InGaAlAs3 (space group Imm2), neutral Li interstitial, 30-atom cell / GGA-PBE / calculated widest gap in the density of states around EF: 0.300 eV / calculated energy gap between occupied and unoccupied states: 0.000 eV
Cd2SeS (space group P-4m2, no. 115) / GGA-PBEsol / lattice parameter a: 4.216 Å / lattice parameter c: 5.958 Å
SiC (space group R-3m, no. 166), (11-20) surface plane, 6.2 Å thick film / GGA-PBE / surface energy γ: 2.4 J/m² [observed: SiC (hexagonal, P63mc): mean surface energy = 3 J/m²]
InTlP2S7 (space group C2, no. 5), Ge(P) defect, substitution level 1/6 / GGA-PBE / lattice parameter a: 8.988 Å / lattice parameter b: 10.10 Å / lattice parameter c: 6.887 Å / mean distance between the dopant and its 4 nearest neighbours: 2.246 Å / volume change per atom: 0.069 %